Computed values

formula	space group	case	functional	result
Y3NiGa3Si2	P-62m	(10-10) surface, 11.8 Å film	LDA	density of electronic states g(E) within roughly 0.2 eV on either side of the Fermi level 0.375 states/eV per atom
AuAg	P-6m2	-	r²SCAN	density of electronic states g(E) within roughly 0.2 eV on either side of the Fermi level 0.274 states/eV per atom; mean Fermi velocity ⟨vF⟩ 13.62 10⁵ m/s